DFT results

Within DFT-r2SCAN, trigonal ScAl2BO2 (space group P-3m1) is found to have a theoretical density of 3.25 g/cm^3.

rhombohedral K2PbCr2O8 (space group R-3m) was studied in DFT-r2SCAN, where its theoretical density equals 4.40 g/cm^3, its energy relative to the most stable decomposition products equals -15 meV atom⁻¹ and its atomisation energy per atom equals 4.62 eV atom⁻¹.